Calculated properties

formula	space group	case	functional	remark	result
gaseous TePh2	-	name: diphenyltellurium	G0W0@ωB97X-D3(BJ)//ωB97X-D3(BJ)	not checked against measurements	binding energy of occupied level 8, counted from the highest, with levels of like energy grouped 12.6 eV; binding energy of occupied level 9, counted from the highest, with levels of like energy grouped 13.0 eV; binding energy of occupied level 10, counted from the highest, with levels of like energy grouped 13.0 eV; binding energy of occupied level 11, counted from the highest, with levels of like energy grouped 13.7 eV; binding energy of occupied level 12, counted from the highest, with levels of like energy grouped 14.5 eV; binding energy of occupied level 13, counted from the highest, with levels of like energy grouped 15.1 eV
zinc-blende InP	-	Cd(In)-Va(P) pair, ground-state configuration in each charge state	r2SCAN	-	(2+/0) defect level above the top of the valence band 0.18 eV; pressure coefficient of the (+2/0) charge transition level with respect to the valence band edge -108 meV/GPa; pressure coefficient of the (+2/0) transition level relative to the conduction band, as depth below the CBM 193 meV/GPa
amorphous In-Ga-Zn-O (In:Ga:Zn = 2:1:3)	-	Ga atom (bonded to 4 O; 3.87 Å from the defect) at interstitial H (charge -1; as H on metal; nearest metals Zn at 1.9 Å, In at 1.9 Å, Zn at 2.1 Å, Zn at 2.2 Å and In at 3.4 Å)	r2SCAN	not checked against measurements; a learned potential made the glass; usually not the lowest form at this charge; includes a lasting rearrangement of the glass; without the cell's charged background, about 0.2 eV higher per unit of positive charge; with the core hole its sign may differ	Ga 1s binding energy shift without final-state effects, relative to the Ga average in the defect-free film -0.12 eV; Ga 1s binding energy shift without final-state effects, relative to the same atom in the absence of the defect -0.29 eV
interstitial O near the interface of SiO2 on GaN(1-100)	-	0.7 Å into the amorphous SiO2 from interface 1, bonded to 2 Ga + 1 Si at charge +2, bonded to 1 Ga + 1 Si at charge -2	HSE06	one site in one model; shallow levels aren't counted; includes a wider rearrangement of the stack; the defect moves or rebonds away from this site	thermodynamically stable charge state for EF at the GaN valence band maximum 2 e; stable charge state for the Fermi level at the GaN conduction band minimum -2 e
reaction Ir(EtCp)(cod)* + O* → Ir(cyclo[C(CH2CH2)CHCHCHCH])(cod)* + OH* on Ir(100)	-	cod: 1,5-cyclooctadiene	r²SCAN+rVV10//rev-vdW-DF2	this method puts whole depositions too far uphill; an adsorbate's ring lies on the surface, and has nearly left its metal	ΔE of reaction with adsorbates at infinite separation -3.83 eV
non-crystalline In-Ga oxide of metal composition In:Ga = 1:1	-	Ga atom (bonded to 5 O; 2.45 Å from the defect) at interstitial H (charge +1; as a hydroxyl; nearest metals Ga at 2.3 Å, Ga at 2.5 Å, In at 2.7 Å, In at 2.8 Å and Ga at 3.3 Å)	LAK on r²SCAN geometries	such values missed their lab check; a learned potential made the glass; includes a lasting rearrangement of the glass; the sign means little, as η is near 1	⁷¹Ga C_Q 17.7 MHz
amorphous In-Ga-Zn oxide (In:Ga:Zn = 1:3:6)	-	Ga atom (bonded to 4 O; 3.65 Å from the defect) at interstitial H (charge -1; as a hydroxyl; nearest metals Zn at 2.5 Å, Ga at 2.5 Å, Zn at 2.5 Å, Ga at 2.7 Å and Zn at 3.0 Å)	r2SCAN	such values missed their lab check; a learned potential made the glass; metals trap two of the electrons, and in HSE06 such forms are almost never as stable as charge +1; includes a lasting rearrangement of the glass	⁷¹Ga C_Q -10.9 MHz; EFG tensor asymmetry 0.13
Ru	P63/mmc	free-standing 0.68 nm thick (11-20) film, 5 atomic layers, with 5 F atoms/nm² adsorbed in an ordered layer on the top face	r2SCAN	magnetic here, unlike the bulk, perhaps spuriously	relaxed interlayer distance between layers 1 and 2 from the top 1.278 Å; relaxed interlayer distance between layers 2 and 3 from the top 1.352 Å; relaxed interlayer distance between layers 3 and 4 from the top 1.360 Å
Zr substitution for Hf at the (011) twin boundary in m-HfO2	-	charge state q = 0, one solute per 1.13 nm² of boundary	r2SCAN	not checked against measurements	min E_seg vs. substitutional solute in bulk HfO2 (E_seg < 0: segregation favored) -0.09 eV
amorphous Si2N2O	-	reaction Si-O + CH3OH → Si-OCH3 + H-O of one molecule with one Si-O bond, at one 1.63 Å bond picked for a low transition state, with the attacked Si bonded to 3 O and 1 N, and the leaving O to 2 Si at an angle of 122° to the bond	PBE0-D3(BJ) on r²SCAN+rVV10 geometries	a learned potential made the glass	computed band gap at Γ of the host cell before the molecule is added 5.91 eV; computed Γ–Γ gap of the periodic cell at the reactant-complex geometry 5.97 eV
amorphous SiO2 (4.1 OH/nm²)	-	etch step (*O)3Si(OH) + HF(g) + H2O(g) → (*O)2SiF(OH) + *OH + H2O(g) (HF breaking the Si-O back bond, with H2O as the proton's relay), Si site with initial Si–O bond lengths of 1.60, 1.63, 1.64 and 1.64 Å, cell area 1.45 nm²	ωB97M-V//r²SCAN+rVV10	r2SCAN+rVV10 missed its lab check on barriers; a higher saddle may lie on the way; one patch of a glass that a learned potential made; one site of one small amorphous model; the surface is metastable, as it has a lower form	forward activation barrier starting from the adsorbed reactant 1.00 eV; apparent activation barrier relative to the separated reactants -0.22 eV; activation energy of the reverse reaction, measured from the adsorbed products 0.42 eV
Sn at the Mo(110)/bilayer graphene coincidence interface	-	one solute atom per 1.12 nm², matched at 16:22 surface cells, rotated by 6.2°, graphene strained by -0.1% and -2.6%	RPBE+D4	not checked against measurements; an idealized interface, with no sites tried inside the graphene; its dispersion energy is unsure; its electronic state is unsure	segregation energy at the most stable site, relative to a substitutional site in bulk Mo (negative = favorable segregation) -1.75 eV